| crystal | symmetry | theory | remark | net moment μ_net with unconstrained spin directions [μB per formula unit] |
|---|---|---|---|---|
| rhombohedral Fe3Sb7O14Br2 | R3 | r2SCAN+U+rVV10, by a search for non-collinear orders | - | 0.00 |
| cubic perovskite LaCuO3 | - | r2SCAN+U, by a search for non-collinear orders | - | 0.00 |
| monoclinic Mg2Fe2SnRu2O12 | C2/m | r2SCAN, by a search for non-collinear orders | - | 0.00 |
| monoclinic wolframite-type CuWO4 | P2/c | r2SCAN+U, by a search for non-collinear orders | - | 0.00 |
| Mn3O2(OH)2 | I213 | r2SCAN+U, by a search for non-collinear orders | - | 0.00 |
| trigonal Zn2FeScO5 | P-3m1 | r2SCAN+U, by a search for non-collinear orders | - | 0.00 |
| orthorhombic MnO | Pca21 | r2SCAN+U, by a search for non-collinear orders | - | 0.00 |
| Mo4TcO14 | R-3m | r2SCAN+U, by a search for non-collinear orders | - | 0.00 |
| rhombohedral Ca3FeRhO6 | R-3c | r2SCAN+U, by a search for non-collinear orders | - | 0.00 |
| orthorhombic CuCoO2 | Pca21 | r2SCAN+U, by a search for non-collinear orders | - | 0.00 |
| rhombohedral V3MoO6 | R3 | r2SCAN+U, by a search for non-collinear orders | - | 0.00 |
| Er4Mn3Ni13B4 | Amm2 | LDA, by a search for non-collinear orders | 4f moments left out | 0.00 |
| rhombohedral MgNiFeRuO6 | R3 | r2SCAN, by a search for non-collinear orders | - | 6.00 |
| Fe7Al27N34 | C222 | r2SCAN, by a search for non-collinear orders | - | 1.58 |
| cubic Mn3AlO6 | Ia-3 | r2SCAN+U, by a search for non-collinear orders | - | 0.00 |
| h-MnInO3 | P63cm | r2SCAN, by a search for non-collinear orders | - | 0.00 |
| cubic Cu2Mn3Se4 | P-43m | r2SCAN, by a search for non-collinear orders | - | 0.00 |
| Cu3MnGa2Rh2O9 | P-6m2 | r2SCAN+U, by a search for non-collinear orders | - | 0.00 |
| tetragonal MnO2 | I4/m | r2SCAN+U, by a search for non-collinear orders | - | 0.00 |
| Ti6Mn23 | Fm-3m | r2SCAN, by a search for non-collinear orders | - | 26.79 |
| cubic Ba3Y2Ir2O12 | Pn-3m | r2SCAN, by a search for non-collinear orders | - | 0.00 |
| hexagonal FeGaO3 | P63/mmc | r2SCAN+U, by a search for non-collinear orders | - | 0.00 |
| tetragonal K4NaBi11Fe12O38 | I-4m2 | r2SCAN+rVV10, by a search for non-collinear orders | - | 0.00 |
| triclinic NaNiMn12Fe3W6O36 | P1 | r2SCAN+U, by a search for non-collinear orders | - | 43.00 |
| monoclinic Fe7Te2I10 | C2/m | r2SCAN+U+rVV10, by a search for non-collinear orders | - | 0.00 |